Computed values

crystal, symmetry, system, method, remark, result
"thermal ALD of Ni on Ni(111) from NiCp2, then CH3CH2OH", -, "doses: 10 Pa for 2 s then 100 Pa for 10 s, with 5 s purges", a mean-field microkinetic model on optB88-vdW//rev-vdW-DF2 (worse than guessing on published processes), "this model missed its lab check; the model has no sink for the precursor's carbon, so any that stays limits growth; no growth of Ni, with solid C favoured; that may be false, as this functional puts deposition too far uphill", net Ni loading per cycle at T = 100 °C 0.00 atoms/nm²; net Ni loading per cycle at T = 200 °C 0.00 atoms/nm²; net Ni loading per cycle at T = 300 °C 0.00 atoms/nm²; net Ni loading per cycle at T = 400 °C 0.00 atoms/nm²
orthorhombic (Pca2_1) Hf₀.₅Zr₀.₅O₂(001) ferroelectric capacitor with Ta-terminated TaN(111) electrodes at zero bias, -, "8 cation planes thick, ordered alloy, rock-salt TaN strained to fit the film, abrupt single-domain model, polarization counted from cubic fluorite, with 1/2 O added for each outermost cation at its top interface, at the bottom electrode", TASK on r²SCAN+rVV10 geometries, the same calculation in r2SCAN+rVV10 missed its lab check; an electrode reconstructed; includes any change in the interface's bonding, Φ_n(P away from electrode) − Φ_n(P toward electrode) -0.87 eV
Al₄Sb₃As, P-43m, "Taᵢ center, an ordered alloy", DD-RSH-CAM, -, Ta–Al nearest-neighbour bond length for charge +2 2.82 Å
breakdown of Mo(PF₃)₆* into Mo(PF₃)₅* and PF₃* on an Mo(110) surface carrying a preadsorbed N layer of 4.6 atoms per nm², -, 1.75 nm² cell, RPBE//rev-vdW-DF2, "the layer rearranges into a higher form than its reference, and a lower one may exist; an adsorbed state may be short-lived; the search may have missed a lower arrangement of the layer; only an estimate, as no saddle converged", reverse reaction barrier with respect to separately adsorbed products 2.55 eV
HfZrO₄, Pc, "Ta_{Hf}-Al_{Zr} associate, polar orthorhombic phase, Hf and Zr in alternate (001) planes, charge -1, spin 1/2, about C1 symmetry, nucleus: Hf with 7 O at 2.04 to 2.25 Å, 3.49 Å from the atom with the most spin", PBEsol on HSE06 geometries, -, atomic spin population (Voronoi partitioning) 0.004 electrons
free-standing slab model of the anatase (I41/amd) TiO₂ (101) surface containing 6 cation layers, -, "2×1 cell, bare, doped with 1 Al for Ti and 1 interstitial H per 39 Å² cell, dopants in the outermost cation layer", LDA on r²SCAN+rVV10 geometries, the same calculation in r2SCAN+rVV10 missed its lab check, energy change on moving Al from the slab center to the given site (negative if downhill) -0.349 eV per Al
TaN, P-6m2, "Pt diffusing by the vacancy mechanism, on N's site, paired with a vacancy of N, rich limits set by the pure elements or spontaneous vacancies, ignoring other compounds", RPBE on r²SCAN geometries, the same calculation in r2SCAN missed its lab check; an upper bound; diffusion in real samples may be far faster, "activation energy of diffusion with equilibrium vacancies, Ta-rich 5.20 eV; activation energy of diffusion with equilibrium vacancies, N-rich 7.09 eV"
alpha-quartz SiO2, P3221, "Hf on Si's site next to S on O's site, charge +3, spin 1/2, about C1 symmetry, nucleus: O with 2 Si at 1.62 to 1.63 Å, 2.78 Å from the atom with the most spin", r²SCAN on HSE06 geometries, -, nuclear quadrupole coupling constant of ¹⁷O -5.01 MHz; atomic spin population (Voronoi partitioning) 0.044 electrons